Formula  Space group  System  Method  Remark  Result
hafnium nitride (HfN)  #225  platinum impurity atoms dissolved, rich limits set by the pure elements or spontaneous vacancies, ignoring other compounds  optB86b-vdW on r2SCAN geometries  not checked against measurements  Q_int (equilibrium, Hf-rich, from the most stable site) 8.20 eV; Q_int (equilibrium, N-rich, from the most stable site) 7.96 eV
nickel monosilicide (NiSi)  #62  platinum impurity atoms dissolved, rich limits set by the pure elements or spontaneous vacancies, ignoring other compounds  DFT (r2SCAN)  not checked against measurements  Q_int (equilibrium, Ni-rich, from the most stable site) 3.65 eV; Q_int (equilibrium, Si-rich, from the most stable site) 4.59 eV
cobalt disilicide (CoSi₂)  #225  manganese impurity atoms dissolved, rich limits set by the pure elements or spontaneous vacancies, ignoring other compounds  RPBE on r2SCAN geometries  not checked against measurements  Q_int (equilibrium, Co-rich, from the most stable site) 2.69 eV; Q_int (equilibrium, Si-rich, from the most stable site) 2.69 eV
zirconium nitride (ZrN)  #225  silver impurity atoms dissolved, rich limits set by the pure elements or spontaneous vacancies, ignoring other compounds  PBEsol on r2SCAN geometries  not checked against measurements  Q_int (equilibrium, Zr-rich, from the most stable site) 7.00 eV; Q_int (equilibrium, N-rich, from the most stable site) 9.78 eV
titanium diboride (TiB₂)  #191  cobalt impurity atoms dissolved, rich limits set by the pure elements or spontaneous vacancies, ignoring other compounds  RPBE on r2SCAN geometries  not checked against measurements; may not be converged with the cell's size; this route is in doubt  Q_int (equilibrium, Ti-rich, from the most stable site) 5.00 eV; Q_int (equilibrium, B-rich, from the most stable site) 6.09 eV
titanium nitride (TiN)  #225  copper impurity atoms dissolved, rich limits set by the pure elements or spontaneous vacancies, ignoring other compounds  DFT (r2SCAN)  not checked against measurements  Q_int (equilibrium, Ti-rich, from the most stable site) 5.42 eV; Q_int (equilibrium, N-rich, from the most stable site) 7.43 eV
molybdenum disilicide (MoSi₂)  #139  tantalum impurity atoms dissolved, rich limits set by the pure elements or spontaneous vacancies, ignoring other compounds  optB86b-vdW on r2SCAN geometries  not checked against measurements; may not be converged with the cell's size; this route is in doubt  Q_int (equilibrium, Mo-rich, from the most stable site) 8.21 eV; Q_int (equilibrium, Si-rich, from the most stable site) 9.59 eV
tungsten carbide (WC)  #187  magnesium impurity atoms dissolved, rich limits set by the pure elements or spontaneous vacancies, ignoring other compounds  RPBE on r2SCAN geometries  not checked against measurements  Q_int (equilibrium, W-rich, from the most stable site) 7.66 eV; Q_int (equilibrium, C-rich, from the most stable site) 8.06 eV
tantalum disilicide (TaSi₂)  #180  copper impurity atoms dissolved, rich limits set by the pure elements or spontaneous vacancies, ignoring other compounds  PBEsol on r2SCAN geometries  not checked against measurements  Q_int (equilibrium, Ta-rich, from the most stable site) 4.10 eV; Q_int (equilibrium, Si-rich, from the most stable site) 3.23 eV